Calculated properties

harmonic transition-state theory on RPBE//rev-vdW-DF2 run on reaction Al(CH3CH(CH2)CH3)2(EtCp)* → Al(CH3CH(CH2)CH3)2* + (EtCp)* on Al/Co-terminated CoAl(110) (remark: the program warned about an electronic state) finished: log10(k_f/s⁻¹) at 200 °C = 10.9, log10(k_f/s⁻¹) at 300 °C = 11.4, log10(k_f/s⁻¹) at 400 °C = 11.7